formula & case & functional & remark & relaxation volume (charge +1, Fermi level at the valence band top) [Å³] & relaxation volume (charge +1, Fermi level at the conduction band bottom) [Å³] & slope of the formation energy with tensile biaxial strain in the (001) plane (charge +1, Fermi level at the valence band top) [meV/%] & slope of the formation energy with tensile strain under uniaxial stress along [100] (charge +1, Fermi level at the valence band top) [meV/%] \\
\hline
m-HfO2 & (Sn_Hf + F_O) complex, ground-state configuration in each charge state & HSE06 & not checked against measurements & -0.1 & 0.0 & 48 & 38 \\